Crystal	System	Functional	Remark	Result
one W adatom on free-standing graphene with an isolated C vacancy at a biaxial tensile strain of 4%	at the transition state for passing through	r²SCAN+rVV10	-	perpendicular distance from the mid-plane of the sheet 0.00 Å; QTAIM charge of W 1.42 e; Hirshfeld-partitioned spin magnetization on W 1.69 μ_B; total magnetic moment 2 μ_B; distance of closest approach between W and C atoms 1.85 Å; ΔE_def(sheet) 1.21 eV
one Pd atom on free-standing graphene with a 555-777 divacancy	where it lands	r²SCAN+rVV10	this method missed its lab check	perpendicular distance from the mid-plane of the sheet 1.98 Å
one Mo atom on substrate-free monolayer 1H-WS2 with a W-centred vacancy complex that includes all six S neighbours, three from each face	where it lands	r²SCAN+rVV10	this method missed its lab check	perpendicular distance from the mid-plane of the sheet 0.44 Å
Sc adatom on free-standing graphene with a divacancy having 4 edge C atoms substituted by O	at the transition state for passing through	r²SCAN+rVV10	-	perpendicular distance from the mid-plane of the sheet 0.33 Å; QTAIM charge of Sc 1.87 e; Hirshfeld-partitioned spin magnetization on Sc 0.04 μ_B; total magnetic moment 1 μ_B; distance of closest approach between Sc and O atoms 1.95 Å; distance of closest approach between Sc and C atoms 2.09 Å
one Co atom on free-standing graphene with a four-atom vacancy (one C plus its three nearest neighbours removed) whose 6 rim atoms each carry one H	where it lands	r²SCAN+rVV10	this method missed its lab check	perpendicular distance from the mid-plane of the sheet 1.18 Å
one Mo atom on substrate-free monolayer 1H-WSe2 with a W-centred vacancy complex that includes all six Se neighbours, three from each face	at the transition state for passing through	r²SCAN+rVV10	-	perpendicular distance from the mid-plane of the sheet 0.33 Å; QTAIM charge of Mo 0.50 e; Hirshfeld-partitioned spin magnetization on Mo 2.31 μ_B; total magnetic moment 0 μ_B; distance of closest approach between Mo and W atoms 2.96 Å; ΔE_def(sheet) 1.77 eV
one Ru atom on free-standing pristine monolayer GaSe	at the transition state for passing through	r²SCAN+rVV10	-	perpendicular distance from the mid-plane of the sheet 3.90 Å; QTAIM charge of Ru 0.18 e; Hirshfeld-partitioned spin magnetization on Ru 1.79 μ_B; total magnetic moment 2 μ_B; distance of closest approach between Ru and Se atoms 2.48 Å; ΔE_def(sheet) 0.18 eV
single Sn atom on free-standing graphene with a six-atom vacancy (one ring removed) whose 6 edge atoms are substituted by O	where it lands	r²SCAN+rVV10	this method missed its lab check	perpendicular distance from the mid-plane of the sheet 0.00 Å
isolated Ag atom on suspended defect-free single-layer h-BN, strained 2% biaxially in tension	at the transition state for passing through	r²SCAN+rVV10	-	perpendicular distance from the mid-plane of the sheet 0.19 Å; QTAIM charge of Ag 0.34 e; Hirshfeld-partitioned spin magnetization on Ag 0.23 μ_B; total magnetic moment 1 μ_B; distance of closest approach between Ag and B atoms 2.03 Å; distance of closest approach between Ag and N atoms 2.03 Å
single Cs atom on freestanding pristine monolayer 1T-PtSe2	where it lands	r²SCAN+rVV10	this method missed its lab check	perpendicular distance from the mid-plane of the sheet 4.20 Å
one Bi atom on free-standing graphene with a four-atom vacancy (one C plus its three nearest neighbours removed) whose 6 rim atoms each carry one H	at the transition state for passing through	r²SCAN+rVV10	-	perpendicular distance from the mid-plane of the sheet 0.29 Å; QTAIM charge of Bi 0.79 e; Hirshfeld-partitioned spin magnetization on Bi 0.70 μ_B; total magnetic moment 1 μ_B; distance of closest approach between Bi and C atoms 2.25 Å; ΔE_def(sheet) 3.04 eV
single Mo atom on unsupported pristine trigonal-prismatic (1H) monolayer MoS2 at 6% equibiaxial tensile strain	where it lands	r²SCAN+rVV10	this method missed its lab check	perpendicular distance from the mid-plane of the sheet 2.81 Å
single Ir atom on freestanding pristine monolayer 1T-TiS2	at its deepest site	r²SCAN+rVV10	-	perpendicular distance from the mid-plane of the sheet 1.55 Å; QTAIM charge of Ir 0.07 e; distance of closest approach between Ir and S atoms 2.29 Å; distance of closest approach between Ir and Ti atoms 2.39 Å
Ni adatom on free-standing 1H-WS2 monolayer with a W monovacancy	at the transition state for passing through	r²SCAN+rVV10	-	perpendicular distance from the mid-plane of the sheet 0.00 Å; QTAIM charge of Ni 0.58 e; Hirshfeld-partitioned spin magnetization on Ni 0.00 μ_B; total magnetic moment 0 μ_B; distance of closest approach between Ni and S atoms 2.21 Å; distance of closest approach between Ni and W atoms 2.74 Å
single Cr atom on freestanding monolayer h-BN with a divacancy	at the transition state for passing through	r²SCAN+rVV10	-	perpendicular distance from the mid-plane of the sheet 0.00 Å; QTAIM charge of Cr 1.18 e; Hirshfeld-partitioned spin magnetization on Cr 3.37 μ_B; total magnetic moment 4 μ_B; distance of closest approach between Cr and N atoms 1.84 Å; distance of closest approach between Cr and B atoms 2.07 Å
one Mo atom on free-standing monolayer 1H-MoSe2 with one Mo vacancy	at the transition state for passing through	r²SCAN+rVV10	-	perpendicular distance from the mid-plane of the sheet 2.19 Å; QTAIM charge of Mo 1.00 e; Hirshfeld-partitioned spin magnetization on Mo 2.45 μ_B; total magnetic moment 0 μ_B; distance of closest approach between Mo and Se atoms 2.37 Å; ΔE_def(sheet) 0.98 eV